Simulation summary

* IrNi7 (space group Fm-3m, cubic), substitutional Ru on the Ir site (Ru_Ir), 1 out of 4: SOGGA (remark: doubtful: it includes the strain energy of another functional's geometry) ΔE_sub 0.56 eV
* TaW3S6Se2 (space group Pmm2), As substituting for Se, 1 in 4: LDA (remark: doubtful: it includes the strain energy of another functional's geometry) ΔE_sub 1.60 eV
* ordered CaPd2Ge1.5Si0.5 (space group C222, orthorhombic), substitutional Zr on the Ca site (Zr_Ca), 1 out of 6: PBEsol (remark: doubtful) ΔE_sub 0.69 eV
* Ga3Ni4SnSr2 (space group C222, orthorhombic), substitutional Zn on the Ni site (Zn_Ni) (site 2 of 3), 1 out of 12: HSE06 ΔE_sub 0.34 eV
* ordered PbSn2S1.5Se1.5 (space group P2/m, monoclinic), substitutional In on the Sn site (In_Sn) (site 1 of 2), 1 out of 8: BEEF-vdW (remark: doubtful: it includes the strain energy of another functional's geometry) ΔE_sub 0.27 eV
* RhNi3Al4 (space group P4/mmm), Mn substituting for Ni (site 1 of 2), 1 in 12: r²SCAN+rVV10 ΔE_sub 1.13 eV
* strontium lutetium oxide (SrLu2O4) (space group I41/amd, tetragonal), substitutional Cl on the O site (Cl_O), 1 out of 16: AM05 (remark: doubtful: it includes the strain energy of another functional's geometry) ΔE_sub 3.79 eV
* C2NTi3 (space group C2/m, monoclinic), substitutional Zr on the Ti site (Zr_Ti) (site 2 of 2), 1 out of 15: HSE06 (remark: doubtful: it includes the strain energy of another functional's geometry) ΔE_sub 0.64 eV
* Nb6S8Sn (space group P-3, trigonal), substitutional Se on the S site (Se_S) (4-fold site), 1 out of 24: N12 (remark: doubtful: it includes the strain energy of another functional's geometry) ΔE_sub 0.42 eV
* KTe5Tl (space group Cm, monoclinic), substitutional Si on the Tl site (Si_Tl), 1 out of 4: PBEsol ΔE_sub 1.34 eV
* Ti5Hf2C2N5 (space group P-1), S substituting for N (next to 6 Ti), 1 in 10: r²SCAN-L (remark: doubtful: it includes the strain energy of another functional's geometry) ΔE_sub 2.03 eV
* ordered Hg0.25Zn0.75S (space group Pm, monoclinic), substitutional As on the S site (As_S) (site 3 of 4), 1 out of 16: HSE06 (remark: doubtful: it includes the strain energy of another functional's geometry) ΔE_sub 2.95 eV
* Ge4MnNi3Sr2 (space group C222, orthorhombic), substitutional Ag on the Ni site (Ag_Ni) (5-fold site), 1 out of 9: WC (remark: doubtful: it includes the strain energy of another functional's geometry) ΔE_sub 0.64 eV
* tetragonal lanthanum orthovanadate (space group I41/amd, tetragonal), substitutional Sr on the La site (Sr_La), 1 out of 6: mBEEF (remark: doubtful: it includes the strain energy of another functional's geometry) ΔE_sub 4.56 eV
* PtNiCu2Al6 (space group P3m1), Si substituting for Al (site 6 of 6), 1 in 24: HSE06 ΔE_sub 0.94 eV
* tantalum monophosphide (TaP) (space group I41md, tetragonal), substitutional Br on the P site (Br_P), 1 out of 18: HSE06 (remark: doubtful: it includes the strain energy of another functional's geometry) ΔE_sub 3.57 eV